Q: What does DFT-HSE06 give for interstitial Mn (Mnᵢ) in zinc-blende aluminum phosphide in F4̄3m?
A: The minimum Mn–P interatomic distance in charge state +2 is 2.40 Å, the minimum Mn–P interatomic distance in charge state +1 is 2.36 Å and the minimum Mn–P interatomic distance in charge state 0 is 2.35 Å.